Calculated properties

Q: What does MACE-MPA-0 (machine-learned potential) give for NbTi2SiC4 (P3m1)?
A: The bulk elastic modulus is 153 GPa.

Task: estimate the DFT-PBEsol result for SnSb2O6 (C2/c) (remark: doubtful: differences from other cells or methods may come from unequal k-meshes, smearings or other settings).
Answer: bulk elastic modulus 101 GPa